near-interface C_Si defect in SiO2/4H-SiC(11-20), a-SiO2 side, 0.6 Å from interface 2, local coordination 1 C + 3 O
functional: hybrid DFT (HSE06)
remark: one site in one model; this method missed its lab check
effective correlation energy U (charge +1): -0.33 eV

crystalline Si3Ge (P-4m2) with 7.5×10²⁰ cm⁻³ of V impurities at 2.08% Si-site occupancy, long-range-ordered alloy, q = 0 dopant with periodic images, nearest neighbors 2 Si and 2 Ge, r2SCAN lattice of the undoped host, site point group mm2, no SOC
functional: DFT (r2SCAN)
remark: not checked against measurements; another form is close in energy, and other methods may prefer it; one dopant per cell can't show mixed charge states
number of free carriers per dopant in the host's bands: 0.00

Be and Sn co-doped wurtzite GaN (12.5% and 12.5% of cation sites, respectively), fully relaxed, one Ga36Be6Sn6N48 SQS, lowest unconstrained polarization switching pathway found for 48 f.u.
functional: r²SCAN+rVV10
remark: not checked against measurements
switching barrier: 109.9 meV per formula unit

baddeleyite (zirconium(IV) oxide), F_O-Y_Zr associate, charge -1, spin 1/2, on the O site with 3 Zr at a mean 2.09 Å, about C1 symmetry, nucleus: Zr with 7 O at 2.08 to 2.26 Å, 3.24 Å from the atom with the most spin
functional: hybrid DFT (HSE06)
remark: not checked against measurements
quadrupole coupling eQVzz/h of ⁹¹Zr: -15.1 MHz
field-gradient asymmetry η: 0.45

V_P near the HfO2/InP(001) interface with In termination, IF 1, upper cation-terminated (001) InP face against HfO2, depth 8.0 Å in InP, NN: 4 In
functional: TASK
remark: one site in one model; not converged with the cell's size; the same calculation in HSE06 missed its lab check
transition level above valence band of InP (+1/-1): 0.85 eV

monoclinic hafnium(IV) oxide (P2_1/c, #14), La_Hf-Cu_i associate, most favourable atomic arrangement for each defect charge
functional: DFT (r2SCAN)
remark: the supercell may bias an open shell's anisotropy; not checked against measurements
lowest principal value of the elastic dipole (positive if it expands the crystal) (charge +1, Fermi level at the valence band top): 21.3 eV
middle principal value of the elastic dipole (positive if it expands the crystal) (charge +1, Fermi level at the valence band top): 23.9 eV
highest principal value of the elastic dipole (positive if it expands the crystal) (charge +1, Fermi level at the valence band top): 34.9 eV

bare hexagonal La2O3(0001) surface, C atom (bonded to H, O and 2 C) of intact adsorbed iPrOH, surface coverage 0.83 nm⁻²
functional: r²SCAN on r²SCAN+rVV10 geometries
Bader charge of C (ground state): 0.55 e

InGaZnO4 (R3m) with Te on 11.1% of the Ga sites (1.4×10²¹ cm⁻³), crystal with Ga and Zn in separate layers, periodic array of neutral dopants, at the undoped r2SCAN lattice, site symmetry m, no spin-orbit coupling
functional: HSE06 on r²SCAN geometries
remark: not checked against measurements; another form is close in energy, and other methods may prefer it; the conduction band edge is ill-defined
shift on doping of the lowest level into which the conduction band edge splits (minority spin): -2.283 eV
spectral weight of the lowest level into which the conduction band edge splits (minority spin): 25 %
shift on doping of the second-lowest level into which the conduction band edge splits (minority spin): 0.449 eV
spectral weight of the second-lowest level into which the conduction band edge splits (minority spin): 71 %

breaking of the Si-Ge bond in a cluster model of SiGe, Si(GeH3)(OH)2-GeH3, on reaction with F⁻ in the aqueous phase, plus 6 explicit H2O, etchant conc. 1 M, proceeding associatively
functional: ωB97M-V/SMD//B3LYP-D4
remark: this method missed its lab check
Gibbs energy of the reactant complex relative to the separated reactants (25 °C): 5.7 kJ/mol
Gibbs energy of the first transition state relative to the separated reactants (Si-F forms, 25 °C): 28.7 kJ/mol
Gibbs energy of the first intermediate relative to the separated reactants (adduct, 25 °C): 13.0 kJ/mol
Gibbs energy of the second transition state relative to the separated reactants (Si-Ge breaks, 25 °C): 23.5 kJ/mol
Gibbs energy of the second intermediate relative to the separated reactants (with the bond broken and a new group on the center, 25 °C): 0.8 kJ/mol
Gibbs energy of the third transition state relative to the separated reactants (H transfer, 25 °C): 8.2 kJ/mol

bare Si(100) slab with p(2×2) dimer buckling, N atom (bonded to 2 C and Ta; one of 3 alike) of intact adsorbed Ta(NMe2)5, surface coverage 0.85 nm⁻²
functional: r²SCAN ΔSCF on r²SCAN+rVV10 geometries
remark: not checked against measurements; partly dissociated, with a bond stretched by over 18%; at best metastable, as a reacted form is lower; less sure, as electrons probably drifted into a level that the hole pulls down
core-level N 1s binding-energy shift (relative to N bonded to 2 C and Ta in gaseous Ta(NMe2)5, a mean over 5 such atoms): 1.94 eV
final-state (screening) part of the N 1s shift (relative to N bonded to 2 C and Ta in gaseous Ta(NMe2)5, a mean over 5 such atoms): -1.58 eV

antipolar orthorhombic (Pbca) HfO2 with Si on 6.25% of the cation sites and Sn on 6.25% of the cation sites, stress-free, one quasi-random Hf28Si2Sn2O64 cell
functional: HSE06 on r²SCAN+rVV10 geometries
remark: not checked against measurements
calculated band gap (counting any defect levels): 5.40 eV

Ru(acac)2(CO)2 adsorbed on Ru(0001) precovered with 15.7 Zn per nm², 1.59 nm² cell, acac: acetylacetonate
functional: rev-vdW-DF2
remark: this method missed its lab check on clean surfaces; it binds differently on the clean surface
change in adsorption energy from the clean surface (positive if weaker): 2.38 eV

LaCl3(10-10) slab, reaction La(OCH3)* + Cl* + CH3OH(g) → La(OCH3)2* + HCl(g) at a top La atom (originally bonded to 8 Cl), 1.96 nm² surface cell
functional: HSE06-D3(BJ)//r²SCAN+rVV10
remark: not checked against measurements
reaction energy of the ligand's uptake: 0.61 eV

ZrSiO4 (I41/amd), F on O's site next to La on Zr's site, charge +1, spin 1/2, about C1 symmetry, nucleus: Si with 4 O at 1.60 to 1.65 Å, 1.65 Å from the atom with the most spin
functional: hybrid DFT (HSE06)
remark: the defect's images may have set the spin's place; the isotropic part lacks core polarization
principal ²⁹Si hyperfine value (smallest in size): 22.5 MHz
principal ²⁹Si hyperfine value (middle in size): 25.0 MHz
principal ²⁹Si hyperfine value (largest in size): 25.7 MHz

niobium disilicide (P6_222, #180), Zr impurity, chemical potentials bounded by the elemental phases or spontaneous vacancy formation, competing compounds not considered
functional: optB86b-vdW on r²SCAN geometries
remark: the same calculation in r2SCAN missed its lab check; this route is in doubt
equilibrium activation energy of diffusion by Nb vacancies, from its most stable site (Nb-rich): 8.24 eV
equilibrium activation energy of diffusion by Nb vacancies, from its most stable site (Si-rich): 6.65 eV

reaction Al(C2H5)(Cp)* → Al(C2H5)* + (Cp)* on Al-terminated D023-ZrAl3(110)
functional: harmonic transition-state theory on RPBE//rev-vdW-DF2
remark: no saddle, as the path falls straight to the products
log10 of the forward rate constant in s⁻¹ (200 °C): 13.0
log10 of the forward rate constant in s⁻¹ (300 °C): 13.1
log10 of the forward rate constant in s⁻¹ (400 °C): 13.1
log10 of the backward rate constant in s⁻¹ (300 °C, per site at unit coverages): 8.4

substitutional Ga at a site 4.5 Å below the Ti(0001) surface
functional: r²SCAN+rVV10 on rescaled rev-vdW-DF2 geometries
remark: the same calculation in rev-vdW-DF2 missed its lab check on pure metals; magnetic, but relaxed without spin
substitution energy (Ga taken from gaseous GaH3 minus 3/2 H2, Ti returned to solid Ti): -2.86 eV

amorphous oxide of Ga and Zn in the atomic ratio 2:1, Ga atom (bonded to 4 O; 3.28 Å from the defect) at an O vacancy holding one H (charge +1; as H on metal; the missing O was bonded to 2 Ga and 1 Zn; nearest metals Zn at 1.7 Å, Ga at 1.8 Å, Ga at 3.1 Å, Ga at 3.3 Å and Ga at 3.3 Å)
functional: DFT (r2SCAN)
remark: such values missed their lab check; a learned potential made the glass
quadrupole coupling C_Q of ⁷¹Ga: 19.3 MHz
field-gradient asymmetry η: 0.71

pristine Mo(110), C atom (bonded to 3 H and N; one of 4 alike) of intact adsorbed SiH2(NMe2)2, surface coverage 0.89 nm⁻²
functional: r²SCAN on r²SCAN+rVV10 geometries
Bader charge of C (ground state): 0.42 e
Bader charge of C (with the core hole, counting its charge): -0.74 e
adsorbate's gain of Bader electrons with the core hole (which overstates the charge transfer): 0.52
range of the initial-state C 1s shifts over the like atoms (highest less lowest): 0.26 eV

an N vacancy with added 2 H near the interface of SiO2 on the polar faces of GaN, 1.3 Å into the GaN from interface 1, the Ga face, (0001), of GaN against SiO2
functional: hybrid DFT (HSE06)
remark: one site in one model; the defect moves or rebonds away from this site; includes a wider rearrangement of the stack; an unsure charge correction; the passivant doesn't stay bonded at the defect; its depth differs with its charge; not checked against measurements
binding energy (positive if bound) relative to 2 free H atoms (charge +3 before and after): 3.87 eV
binding energy (positive if bound) relative to 2 free H atoms (charge +2 before and after): 4.51 eV
binding energy (positive if bound) relative to 2 free H atoms (Fermi level at the VBM of GaN): 6.64 eV

4H-carborundum, Ti_Si-F_i associate, 4H polytype, charge 0, spin 1/2, on the quasi-cubic site of Si, about Cs symmetry, nucleus: Si with 4 C at 1.81 to 1.96 Å and 1 Ti at 2.58 Å, 2.58 Å from the atom with the most spin
functional: PBEsol on HSE06 geometries
remark: this charge is never the stable one; rough, as it's sensitive to the k-mesh; the isotropic part lacks core polarization
isotropic ²⁹Si hyperfine coupling a: -16.0 MHz
axial ²⁹Si hyperfine coupling b (A∥ = a + 2b): -1.09 MHz

cubic SrTiO3 (Pm-3m) doped with Sn on 3.7% of the Ti sites (6.2×10²⁰ cm⁻³), periodic charge-neutral doping, pristine r2SCAN lattice constants, SOC not included
functional: DFT (r2SCAN)
remark: not checked against measurements; forms that distort the whole host were lower
shift on doping of the lowest level into which the conduction band edge splits: 0.027 eV
spectral weight of the lowest level into which the conduction band edge splits: 82 %
shift on doping of the second-lowest level into which the conduction band edge splits: 0.320 eV
spectral weight of the second-lowest level into which the conduction band edge splits: 14 %

niobium(III) nitride (P-6m2, #187), Cl_i diffusion, Cl on the N site with that atom kicked out in the ground state, along the fastest diffusion direction, [001], at 1 bar Cl2, assuming a dilute solution and no compound formation
functional: r²SCAN + harmonic transition-state theory
remark: not checked against measurements; the small cell strains the interstitial, raising its energy; the small cell strains the saddle, raising its energy; a lower path may have been missed; reaching this path from the most stable site may cost more
log10 of the permeability in atoms/(m s) (100 °C): -141.0
log10 of the permeability in atoms/(m s) (400 °C): -70.3
log10 of the permeability in atoms/(m s) (800 °C): -37.5

amorphous oxide of Ga and Zn in the atomic ratio 5:1, O atom (bonded to 2 Ga and 1 Zn; 3.34 Å from the defect) at interstitial H (charge -1; as a hydroxyl; nearest metals Ga at 2.4 Å, Ga at 2.6 Å, Zn at 2.6 Å, Ga at 2.7 Å and Zn at 2.9 Å)
functional: LAK on r²SCAN geometries
remark: such values missed their lab check; a learned potential made the glass; metals trap two of the electrons; includes a lasting rearrangement of the glass
quadrupole coupling C_Q of ¹⁷O: 5.23 MHz